DFT results

Q: What does DFT-r2SCAN give for C incorporated on the N sublattice in wurtzite AlN [P6_3mc, #186] (charge +4, Cs symmetry, local vibrational mode: the only one, mainly a stretch of N-C)?
A: The harmonic isotopic shift Δν relative to ¹²C on ¹³C labeling of the defect's C atom is -30.9 cm^-1 and the Δω_harm (¹⁴N → ¹⁵N at an N site 1.29 Å from the defect C) is -20.8 cm^-1.